Calculated properties

With PBEsol+SOC, we obtain for SnPb₃ in I-42d (remark: doubtful: the cell and its end members may not have kept one structure) a mixing enthalpy (reference states: Sn and Pb, both in space group I41/amd) of 18.52 meV per atom.